DFT results

Compound, Symmetry, Theory, Mean atomic volume [Å^3/atom]
LiCrTe₂, P3̄m1, r²SCAN+rVV10, 23.1